DFT results

Task: estimate the r2SCAN on r2SCAN+rVV10 geometries result for the 5-cation-layer unsupported (011) slab of polar Pmn2_1 HfO₂ (indexed on a 3.4 × 5.1 × 3.8 Å cell, 1 HF adsorbed on each face per 43 Å² cell, faces labelled by the as-cut polarization) (remark: not checked against measurements; the film left that phase as it relaxed, and what it became depends on the search; sensitive to the arrangement of H).
Answer: E_vac(P+ face) − E_vac(P− face) -0.13 eV

Task: estimate the HSE06 on r2SCAN+rVV10 geometries result for a freestanding (011)-oriented ZrO₂ thin film 6 cation layers thick, cut from the ferroelectric orthorhombic Pca2_1 phase (polar axis ∥ c, H₂O adsorbed on both sides (3 per side per 38 Å² cell), the positive side losing 1 H⁺ per cell to the negative side) (remark: not checked against measurements; some molecules are loosely bound and turn easily; sensitive to the arrangement of H).
Answer: E_vac(P+ face) − E_vac(P− face) -0.73 eV

Q: What does r2SCAN on r2SCAN+rVV10 geometries give for a free-standing (0001) film of 6 cation layers cut from wurtzite (P63mc) GaN (2×2 cell, with 2 × (OH⁻ added on the positive face and H⁺ added on the negative face) per 35 Å² cell) (remark: not checked against measurements; unsure, as the film's gap is nearly or fully closed in r2SCAN+rVV10; sensitive to the arrangement of H)?
A: The E_vac(P+ face) − E_vac(P− face) is -3.06 eV.